Calculated properties

rev-vdW-DF2 gives the CH<sub>3</sub> adsorbate on Ir(211) precovered with acetylacetonate (acac) at an areal density of 1.6 nm⁻² (1.82 nm² cell, acac: acetylacetonate) (remark: the layer has a lower arrangement that the search missed; the search may have missed a lower arrangement of the layer) a Bader net charge Q<sub>ads</sub> of -0.12 e, a work function change upon adsorption, ΔΦ of -0.05 eV and a highest harmonic vibrational frequency of the adsorbate of 3024 cm⁻¹.